DFT results

P63/mmc Zn(0001) on F-43m ScNiBi(110) was studied in r2SCAN+rVV10 with HSE06 band edges (remark: this method failed a lab check: a barrier's change between two metals on one substrate), where its ΦBn equals 0.24 eV and its ΦBp equals -0.03 eV.

amorphous P2Ti2O9 on GaN was studied in r2SCAN with hybrid band edges (remark: a learned potential made the glass; this method failed a lab check: barrier for electrons), where its ΔEc (P2Ti2O9 relative to GaN) equals 1.447 eV.

a film of Ru2Si on GaP (110) was studied in r2SCAN with HSE06 band edges (remark: this method failed a lab check: a barrier's change between two contacts on one III–V crystal; this method failed a lab check: a barrier's change between two nitrides or other such compounds on Si or Ge), where its ΦBn equals 1.36 eV and its ΦBp equals 0.88 eV.

crystalline MoN on amorphous HfSiO4 was studied in r²SCAN (remark: a learned potential made the glass), where its electrode work function (WF) after interface cleavage equals 3.593 eV and its ideal work of separation with unrelaxed surfaces equals 1.187 J/m².

Within r2SCAN with HSE06 band edges, crystalline MoZr on amorphous ZrO2 with 4.5 O/nm² between them (remark: a learned potential made the glass; doubtful) is found to have a ΦBp of 4.151 eV.

a FePb electrode on a-Al2O3 was studied in r²SCAN (remark: a learned potential made the glass), where its electrode work function (WF) after interface cleavage equals 3.921 eV and its ideal work of separation with unrelaxed surfaces equals 0.237 J/m².

a film of CaMg2 on ZnO (0001) was studied in r2SCAN with HSE06 band edges (remark: this method failed its lab check), where its ΦBn equals -0.09 eV and its ΦBp equals 2.59 eV.

Within r2SCAN with HSE06 band edges, Pb on GaP(110) (remark: this method failed a lab check: a barrier's change between two contacts on one III–V crystal; this method failed a lab check: a barrier's change between two nitrides or other such compounds on Si or Ge) is found to have a ΦBn of 1.45 eV and a ΦBp of 0.78 eV.

Within r2SCAN+rVV10 with HSE06 band edges, hexagonal Si3N4 (0001)/trigonal CaI2 (0001) is found to have a valence band offset (Si3N4 relative to CaI2) of 1.64 eV and a conduction band offset (Si3N4 relative to CaI2) of 3.15 eV.

orthorhombic WP2 (010) on a tetragonal CsN3 (101) substrate was studied in r2SCAN+rVV10 (remark: this method failed a lab check: work of separation), where its work of separation W_sep equals 0.67 J/m².

Within r2SCAN+rVV10, hexagonal YSi2 (11-20) on a rhombohedral CuGaO2 (01-12) substrate is found to have a shortest interfacial contact distance of 1.89 Å and a dipole potential step across the interface of -0.12 eV.

an a-Si0.8Y0.2O1.63N0.18/GaN gate stack was studied in r2SCAN with hybrid band edges (remark: a learned potential made the glass; this method failed a lab check: barrier for electrons), where its ΔEc (Si0.8Y0.2O1.63N0.18 relative to GaN) equals 3.188 eV.

monoclinic Ta2Se3 (10-1) on a cubic InSb (100) substrate was studied in r2SCAN+rVV10, where its shortest interfacial contact distance equals 2.90 Å and its dipole potential step across the interface equals 0.14 eV.

ZrRuSi on SiGe(110) was studied in r²SCAN, where its interfacial energy equals 1.10 J/m².

Within r2SCAN+rVV10, cubic Ni3Si (110) on a TaN (10-11) (P-62m) substrate is found to have a work of separation W_sep of 3.92 J/m², a shortest interfacial contact distance of 1.82 Å and a contact potential across the interface of 0.44 eV.

Within r2SCAN+rVV10, I4/mcm W5Si3(100) on P42/mnm MnF2(100) is found to have a shortest interfacial contact distance of 2.02 Å and a dipole potential step across the interface of -0.55 eV.